- Li2Ni3Al2O8 [P1]: r2SCAN+U ρ_calc 4.63 g/cm^3, electronic density of states at the Fermi level N(EF) 0.076 per eV per atom